[DFT (r2SCAN)] LiCo5Al6 in Cmmm, orthorhombic: mean Bader charge (Li) = 0.81 e, mean Bader charge (Co) = -2.28 e, mean Bader charge (Al) = 1.77 e
[r²SCAN+rVV10] MgC20N2F28 in P-1, triclinic: mean Bader charge (Mg) = 1.77 e, mean Bader charge (C) = 0.98 e, mean Bader charge (N) = -1.34 e, mean Bader charge (F) = -0.67 e
[DFT (r2SCAN)] LaZrIr2Zn in I-4m2, tetragonal: mean Bader charge (La) = 1.57 e, mean Bader charge (Zr) = 1.56 e, mean Bader charge (Ir) = -1.60 e, mean Bader charge (Zn) = 0.07 e
[r²SCAN+rVV10] C28H22CuF12N8OP2 in C2, monoclinic: mean Bader charge (Cu) = 1.15 e, mean Bader charge (C) = 0.24 e, mean Bader charge (P) = 4.00 e, mean Bader charge (O) = -1.23 e, mean Bader charge (N) = -0.99 e, mean Bader charge (H) = 0.15 e
[DFT (r2SCAN)] SrRh2Sb in R-3m, rhombohedral: mean Bader charge (Sr) = 1.41 e, mean Bader charge (Rh) = -0.70 e, mean Bader charge (Sb) = -0.01 e
[r²SCAN+rVV10] C6H5Cl3KNO5Ru in P-1, triclinic: mean Bader charge (Cl) = -0.58 e
[r²SCAN+rVV10] Rb2KCdBr5 in I4/mcm, tetragonal: mean Bader charge (Rb) = 0.84 e, mean Bader charge (K) = 0.89 e, mean Bader charge (Cd) = 1.00 e, mean Bader charge (Br) = -0.71 e
[DFT (r2SCAN)] CuSe in F-43m, cubic: mean Bader charge (Cu) = 0.50 e, mean Bader charge (Se) = -0.50 e
[DFT (r2SCAN)] MnP-type PtGe in Pnma, orthorhombic: mean Bader charge (Pt) = -0.63 e, mean Bader charge (Ge) = 0.63 e
[DFT (r2SCAN)] Sc2Ti4Al3N3 in C2/c, monoclinic: mean Bader charge (Sc) = 1.60 e, mean Bader charge (Ti) = 1.37 e, mean Bader charge (Al) = -0.97 e, mean Bader charge (N) = -1.92 e
[DFT (r2SCAN)] Rh2AuGa2 in P4/mbm: mean Bader charge (Rh) = -0.49 e, mean Bader charge (Au) = -0.27 e, mean Bader charge (Ga) = 0.62 e
[DFT (r2SCAN)] Ce4Mg7Ge6 in C2/m, monoclinic: mean Bader charge (Ce) = 1.34 e, mean Bader charge (Mg) = 1.47 e, mean Bader charge (Ge) = -2.61 e
[DFT (r2SCAN)] Ca3Ag11 in Immm, orthorhombic: mean Bader charge (Ca) = 1.44 e, mean Bader charge (Ag) = -0.39 e
[DFT (r2SCAN)] ScCu6Al in Pm-3: mean Bader charge (Sc) = 1.50 e, mean Bader charge (Cu) = -0.50 e, mean Bader charge (Al) = 1.49 e
[r²SCAN+rVV10] Rb3Sc2PaTe6 in C2/m: mean Bader charge (Rb) = 0.76 e, mean Bader charge (Sc) = 1.68 e, mean Bader charge (Pa) = 1.86 e, mean Bader charge (Te) = -1.25 e
[r²SCAN+rVV10] CsTc3Se4Br2 in P2_1/c, monoclinic: mean Bader charge (Cs) = 0.85 e, mean Bader charge (Tc) = 0.72 e, mean Bader charge (Se) = -0.47 e, mean Bader charge (Br) = -0.57 e
[DFT (r2SCAN)] YCuAl2 in R-3m, rhombohedral: mean Bader charge (Y) = 1.50 e, mean Bader charge (Cu) = -1.60 e, mean Bader charge (Al) = 0.05 e
[DFT (r2SCAN)] KNO3 phase IV in Pnma: mean Bader charge (K) = 0.90 e, mean Bader charge (N) = 0.89 e, mean Bader charge (O) = -0.60 e
[r²SCAN+rVV10] RbNa2InBr4 in P2/m, monoclinic: mean Bader charge (Rb) = 0.83 e, mean Bader charge (Na) = 0.88 e, mean Bader charge (In) = 0.70 e, mean Bader charge (Br) = -0.82 e
[DFT (r2SCAN)] Y5Ru2Rh in I4/mcm, tetragonal: mean Bader charge (Y) = 1.39 e, mean Bader charge (Ru) = -2.11 e, mean Bader charge (Rh) = -2.74 e
[DFT (r2SCAN)] W8Mo2Fe in C2/m, monoclinic: mean Bader charge (W) = -0.03 e, mean Bader charge (Mo) = 0.12 e, mean Bader charge (Fe) = -0.01 e
[r²SCAN+U] MgMn2(PO4)2 in P1, triclinic: mean Bader charge (Mg) = 1.78 e, mean Bader charge (Mn) = 1.59 e, mean Bader charge (P) = 3.87 e, mean Bader charge (O) = -1.59 e
[DFT (r2SCAN)] Zr2Mn in C2/m: mean Bader charge (Zr) = 0.59 e, mean Bader charge (Mn) = -1.17 e
[r²SCAN+rVV10] NpSe3 in P2_1/m, monoclinic: mean Bader charge (Np) = 1.87 e, mean Bader charge (Se) = -0.62 e
[r²SCAN+rVV10] C28H32O4S2 in P-1: mean Bader charge (C) = 0.13 e, mean Bader charge (H) = 0.02 e, mean Bader charge (O) = -1.19 e, mean Bader charge (S) = 0.28 e
[DFT (r2SCAN)] ScMgNiRh in P4mm, tetragonal: mean Bader charge (Sc) = 1.52 e, mean Bader charge (Mg) = 1.56 e, mean Bader charge (Ni) = -1.39 e, mean Bader charge (Rh) = -1.69 e
[r²SCAN+rVV10] K2NaAlSb2 in Ibam, orthorhombic: mean Bader charge (K) = 0.76 e, mean Bader charge (Na) = 0.78 e, mean Bader charge (Al) = 1.60 e, mean Bader charge (Sb) = -1.95 e
[DFT (r2SCAN)] BaCaZnSn in F-43m, cubic: mean Bader charge (Ba) = 1.11 e, mean Bader charge (Ca) = 1.36 e, mean Bader charge (Zn) = -0.66 e, mean Bader charge (Sn) = -1.81 e
[r²SCAN+rVV10] TlAuBr2 in C2/m, monoclinic: mean Bader charge (Tl) = 0.68 e, mean Bader charge (Au) = 0.20 e, mean Bader charge (Br) = -0.44 e
[DFT (r2SCAN)] Na2PtRh2O6 in C2/m, monoclinic: mean Bader charge (Na) = 0.89 e, mean Bader charge (Pt) = 1.51 e, mean Bader charge (Rh) = 1.32 e, mean Bader charge (O) = -0.99 e
[DFT (r2SCAN)] Ca5PtAg2 in Pbam, orthorhombic: mean Bader charge (Ca) = 1.29 e, mean Bader charge (Pt) = -2.57 e, mean Bader charge (Ag) = -1.93 e
[DFT (r2SCAN)] BaAg3Ga in Imma: mean Bader charge (Ba) = 1.32 e, mean Bader charge (Ag) = -0.44 e, mean Bader charge (Ga) = -0.01 e